Computed values

We ran DFT-PBE on beta-lithium antimonide (at the lattice parameters of Li₃Bi) and found that its B0 is 24 GPa.
When Pb2Bi2Se5 (P-3m1) is calculated with rev-vdW-DF2, the volume per atom is 29.1 Å³/atom.
We ran DFT-PBEsol on tetragonal Ni₂Cu (I4/mmm) (biaxially strained by +2% in the (001) plane) and found that its lattice parameter a is 2.518 Å, its lattice constant c is 10.23 Å, its density is 9.268 g/cc, its ⟨dNN⟩ is 2.440 Å, its d_min(Ni–first shell) is 2.416 Å and its longest Ni bond length in the first coordination shell is 2.518 Å.
When unstrained FeCl2 (hexagonal, R-3m) is measured, the ordered moment is 4.4 μB (for Fe, neutron diffraction). We ran DFT-PBE on tetragonal iron(II) chloride (FeCl₂) (P4₂/mnm) (-2.4% biaxial strain in (001), no Poisson relaxation) (remark: not the ground state) and found that its spin polarization near the Fermi level is -100 %, its max. atomic spin moment ms is 3.475 μ_B and its average in-plane normal stress (+ tensile, − compressive) is -2.572 GPa.
We ran DFT (LDA) on WMo3 (Pmma) and found that its near-Fermi-level density of states (DOS, window half-width ≈ 0.2 eV) is 0.584 states/eV per atom.
We ran DFT-PBE on cubic ReRu (Pm3̄m) and found that its volume per atom is 14.7 Å³/atom.
We ran DFT-r2SCAN on trigonal AlB₃N₂Sb₂ (P3m1) and found that its near-Fermi-level density of states (DOS, window half-width ≈ 0.2 eV) is 0.133 states/eV per atom.
We ran DFT-PBE on monoclinic Ga₆PAs₅ (Cm) (biaxially strained by -1.5% in the (001) plane) and found that its longest Ga bond length in the first coordination shell is 2.488 Å and its (001) out-of-plane strain is 0.641 %.
We ran PBE+D3(BJ) on hexagonal NbPCl (P6̄m2) and found that its theoretical bandgap energy is 0.00 eV.
When Al2PAs (R3m) (-0.75% biaxial strain in the (0001) plane) is calculated with DFT-PBE, the volume per atom is 21.9 Å³/atom.
We ran SevenNet-l3i5 (machine-learned potential) on hexagonal Zr₃C (P6₃22) and found that its formation energy from the elements is -0.50 eV per atom.
We ran SevenNet-0 (machine-learned potential) on monoclinic ordered InAl₀.₅Ga₀.₅O₃ (Cm) (biaxially strained by -3% in the (100) plane) and found that its volume per atom is 12.2 Å³/atom.